| Compound | Symmetry | Method | Result | measured |
|---|---|---|---|---|
| Hg3ZnS3Se | P3m1 | MACE-MPA-0 (machine-learned potential) | volume per atom 26 Å³/atom | - |
| Sn2TiSe4Te2 | C2/m | r²SCAN+D3(BJ) | avg. NN distance at the Sn site (6 neighbors) 2.847 Å | - |
| LaCu2BiO2S2 | P4mm | LDA | wavenumber of the lowest-lying optical phonon at the Brillouin zone centre (negative if imaginary) 57.89 cm^-1 | - |
| TaPdS2 (tantalum palladium sulfide) | R-3m | SOGGA | near-Fermi-level density of states (DOS, window half-width ≈ 0.2 eV) 0.303 states/eV per atom; Fermi-surface average of v_F 5.215 10⁵ m/s | - |
| Li2AgSbS4 | I-42m | MACE-MPA-0 (machine-learned potential) | c44 19.26 GPa; Hill-averaged Poisson ratio 0.318; polycrystalline P-wave velocity 3.847 km s⁻¹; polycrystalline transverse sound velocity 1.987 km s⁻¹; elastic Debye temperature θ_D 233.1 K | - |
| Sr-Cu compound SrCu2 | P6/mmm | GGA-PBEsol | computed electronic band gap 0.0 eV | - |
| Li2SrSe2 (lithium strontium selenide) | P-3m1 | GW (G₀W₀@r²SCAN) | computed E_g^dir 4.869 eV | - |
| orpiment (As2S3) | - | r²SCAN+D3(BJ)-ATM | E_form -0.2 eV/atom | formation enthalpy = -0.184 eV/atom (orpiment, single crystal, 298 K) |